With PBEsol on r²SCAN+rVV10 geometries, we obtain for perovskite SrTiO3 with 1 Ti replaced by Y and 1 O by F in a supercell of 4 formula units (lowest-energy configuration found, zero stress, space group P1, pseudocubic axes with a ≤ b ≤ c) (remark: not checked against measurements) a mean Born effective charge of F along a of -1.17 e, a mean Born effective charge of F along b of -2.21 e and a mean Born effective charge of F along c of -1.40 e.
With PBEsol on r²SCAN+rVV10 geometries, we obtain for perovskite SrHfO3 with 1 Hf replaced by Ga and 1 O by F in a supercell of 8 formula units (lowest-energy configuration found, zero stress, space group P1, pseudocubic axes with a ≤ b ≤ c) (remark: not checked against measurements) a mean Born effective charge of F along a of -1.32 e, a mean Born effective charge of F along b of -1.25 e and a mean Born effective charge of F along c of -2.32 e.
Calculations on perovskite SrTiO3 with 1 Ti replaced by Sc and 1 O by F in a supercell of 8 formula units (stress-free monoclinic Cm phase, most stable ordering found, pseudocubic frame with a ≤ b ≤ c) with PBEsol on r²SCAN+rVV10 geometries (remark: not checked against measurements) yield a mean Born effective charge of F along a of -1.36 e, a mean Born effective charge of F along b of -1.36 e and a mean Born effective charge of F along c of -2.39 e.
With PBEsol on r²SCAN+rVV10 geometries, we obtain for perovskite SrTiO3 with 1 N for O and 1 F for O in 8 formula units (lowest arrangement found, stress-free, space group P1, pseudocubic axes a ≤ b ≤ c) (remark: not checked against measurements; its symmetry isn't settled) a mean Born effective charge of F along a of -1.37 e, a mean Born effective charge of F along b of -1.38 e and a mean Born effective charge of F along c of -2.78 e.
With PBEsol on r²SCAN+rVV10 geometries, we obtain for perovskite SrTiO3 with 1 Ti replaced by Al and 1 O by F in a supercell of 8 formula units (lowest-energy configuration found, zero stress, space group P1, pseudocubic axes with a ≤ b ≤ c) (remark: not checked against measurements; its symmetry isn't settled) a mean Born effective charge of F along a of -1.42 e, a mean Born effective charge of F along b of -1.42 e and a mean Born effective charge of F along c of -2.12 e.